Computed values

crystal & symmetry & case & method & remark & result \\
\hline
sinoite (disilicon dinitride oxide) & - & complex of silicon-site boron and an oxygen-on-nitrogen antisite defect, charge -1, spin 1/2, about C1 symmetry, nucleus: B with 1 O at 1.44 Å, 2 N at 1.54 Å and 1 Si at 2.27 Å, part of the defect and with the most spin & HSE & this charge is never the stable one & e²qQ/h for ¹¹B -0.27 MHz; EFG asymmetry parameter η 0.66; Voronoi spin population of the atom 0.498 electrons; integrated s spin density inside the atomic PAW sphere 0.035 electrons; spin-up minus spin-down p occupation in the atom's PAW sphere 0.236 electrons \\
amorphous In-Ga-Zn oxide (In:Ga:Zn = 3:1:2) & - & Zn atom (bonded to 5 O; 3.51 Å from the defect) at an O vacancy with one H 2.8 Å away (charge -1; as H on metal; the missing O was bonded to 1 In, 1 Ga and 2 Zn; the metals nearest to the vacant site are Ga at 1.5 Å, In at 1.8 Å, Zn at 2.7 Å, Zn at 2.9 Å and Zn at 3.0 Å) & r²SCAN & not checked against measurements; a learned potential made the glass; it may ionize in a larger cell; metals trap two of the electrons, and in HSE06 such forms are almost never as stable as charge +1; without the cell's charged background, about 0.2 eV higher per unit of positive charge; with the core hole its sign may differ & initial-state Zn 1s core-level binding energy shift relative to the Zn average in the defect-free film -0.56 eV; Zn 1s binding energy shift without final-state effects, relative to the same atom in the absence of the defect -0.17 eV \\
IGZO & P2/m, monoclinic & complex of a gallium-on-zinc antisite defect and an oxygen self-interstitial, ordered-cation model, N↑ − N↓ equivalent to 0 μB at q = +1 and 1 μB at q = 0, q = +1 not in its lowest-energy configuration but a metastable one & r²SCAN & one charge is never the lowest (negative U); the pair isn't bound at some charges; this method missed its lab check & donor level (1+/0) above Ev 0.92 eV; donor level (1+/0) below Ec 0.87 eV \\
amorphous Ga-Zn-O with Ga:Zn = 5:1 & - & Ga atom (bonded to 4 O; 3.26 Å from the defect) at interstitial H (charge +1; as a hydroxyl; nearest metals Ga at 2.3 Å, Ga at 2.3 Å, Ga at 2.5 Å, Ga at 3.3 Å and Ga at 3.3 Å) & LAK on r2SCAN geometries & such values missed their lab check; a learned potential made the glass & ⁷¹Ga quadrupolar coupling constant C_Q -16.1 MHz \\
unmodified cobalt (0001) & - & ordered monolayer of the phosphonic acid C10H6F17O3P (R-PO(OH)2 → RPO3H* + ½ H2, R = 1H,1H,2H,2H-perfluorodecyl), grafting density 2.72 molecules/nm², 1 per simulation cell & rev-vdW-DF2 & not checked against measurements & reaction energy per molecule relative to the uncoated surface and gas-phase molecules (negative = favorable) -1.88 eV; reaction energy per unit area relative to the uncoated surface and gas-phase molecules (negative = favorable) -5.1 eV/nm²; φ (uncoated substrate) 5.23 eV \\
amorphous In-Ga-O with In:Ga = 2:1 & - & In atom (bonded to 6 O; 3.85 Å from the defect) at an O vacancy with one H 2.6 Å away (charge -1; as H on metal; the missing O was bonded to 3 In and 1 Ga; the metals nearest to the vacant site are In at 1.7 Å, Ga at 2.2 Å, In at 2.2 Å, Ga at 2.5 Å and Ga at 3.5 Å) & r²SCAN & not checked against measurements; a learned potential made the glass; metals trap two of the electrons, and in HSE06 such forms are almost never as stable as charge +1; without the cell's charged background, about 0.2 eV higher per unit of positive charge; with the core hole its sign may differ & initial-state In 1s core-level binding energy shift relative to the In average in the defect-free film -0.13 eV; In 1s binding energy shift without final-state effects, relative to the same atom in the absence of the defect -0.10 eV \\
zinc blende GaN with Mg on 12.5% of the cation sites and Mo on 4.17% of the cation sites & - & stress-free, one quasi-random Ga40Mg6Mo2N48 cell & r²SCAN & not checked against measurements & a lattice parameter 4.539 Å \\
α-tungsten & - & vacancy-assisted diffusion of substitutional gallium on tungsten sites, path: the lowest for long-range travel & GGA-PBEsol & this method missed its lab check & ΔP_min, lowest principal value of the transition-state elastic dipole tensor less the orientational average of the ground-state one (P > 0 for expansion) -5.4 eV; middle principal value of the elastic dipole difference between the transition state and the orientational average of the ground state, positive for expansion 2.8 eV; max. principal value of the migration dipole tensor, transition state minus orientational average of the ground state (> 0 for expansion) 3.3 eV \\